Simulation summary

formula, space group, method, result
SmCu₄P₂, P4₂/mnm, r²SCAN, elongation of the equilibrium crystal shape 1; Wulff shape flatness 1.05; surface energy weighted by Wulff facet area fractions 1.11 J/m^2; E_form (5 nm NP) -0.477 eV atom⁻¹; sphericity (Wulff construction) 0.95; A({001})/A_total from the Wulff construction 3.4 %
PrRh2Zn9, I41/amd, r2SCAN+rVV10, elongation of the equilibrium crystal shape 1.04; Wulff shape flatness 1; Wulff area fraction of the main facet family 22 %; surface energy weighted by Wulff facet area fractions 1.54 J/m^2; E_form (5 nm NP) -0.207 eV atom⁻¹; sphericity (Wulff construction) 0.98